{"compound": "monoclinic lead pyrotantalate", "space_group": "C2/m", "method": "PBEsol", "ΔHf [eV per atom]": -2.3}
{"compound": "cubic palladium telluride (Pd7Te)", "space_group": "Fm-3m", "method": "MS2", "ΔHf [eV per atom]": -0.2}
{"compound": "tetragonal NbNi8 intermetallic", "space_group": "I4/mmm", "method": "MACE-MPA-0 (machine-learned potential)", "ΔHf [eV per atom]": -0.1}
{"compound": "tetragonal Mn3FeNi2 intermetallic", "space_group": "P4/mmm", "method": "PET-OMat-S (machine-learned potential)", "ΔHf [eV per atom]": 0.0}
{"compound": "Cu2HfS3", "space_group": "P21/m", "method": "PET-MAD-S 1.6 (machine-learned potential)", "ΔHf [eV per atom]": -1.1}
{"compound": "orthorhombic rubidium aluminum sulfide (RbAlS2)", "space_group": "Ama2", "method": "N12", "remark": "doubtful: it includes the strain energy of another functional's geometry", "ΔHf [eV per atom]": -1.2}
{"compound": "orthorhombic cobalt nickel boride (Co5Ni3B4)", "space_group": "Amm2", "method": "optPBE-vdW", "remark": "doubtful: it includes the strain energy of another functional's geometry", "ΔHf [eV per atom]": -0.2}
{"compound": "orthorhombic barium strontium silicide (Ba3SrSi6)", "space_group": "Amm2", "method": "GAM", "remark": "doubtful: it includes the strain energy of another functional's geometry", "ΔHf [eV per atom]": -0.1}
{"compound": "monoclinic Cd2Sn2P3As", "space_group": "C2", "method": "PBEsol", "ΔHf [eV per atom]": -0.1}
{"compound": "monoclinic Ni5Cu6 intermetallic", "space_group": "C2/m", "method": "AM05", "remark": "doubtful: it includes the strain energy of another functional's geometry", "ΔHf [eV per atom]": 0.0}
{"compound": "orthorhombic magnesium mercury sulfide (MgHgS2)", "space_group": "Pmn21", "method": "PBEsol+D3", "remark": "doubtful: it includes the strain energy of another functional's geometry", "ΔHf [eV per atom]": -0.9}
{"compound": "triclinic Ag4Zn4Al3GaTe12", "space_group": "P1", "method": "PBEsol", "ΔHf [eV per atom]": -0.3}
{"compound": "monoclinic Mg8RhAu3 intermetallic", "space_group": "C2/m", "method": "PET-MAD-S 1.6 (machine-learned potential)", "ΔHf [eV per atom]": -0.4}
{"compound": "orthorhombic La3InGa intermetallic", "space_group": "Fmmm", "method": "r²SCAN", "ΔHf [eV per atom]": -0.6}
{"compound": "hexagonal Mg2FeGa3 intermetallic", "space_group": "P63/mmc", "method": "MACE-MPA-0 (machine-learned potential)", "ΔHf [eV per atom]": -0.1}
{"compound": "tetragonal Ti2MoFe intermetallic", "space_group": "P4/mmm", "method": "PBEsol", "ΔHf [eV per atom]": -0.2}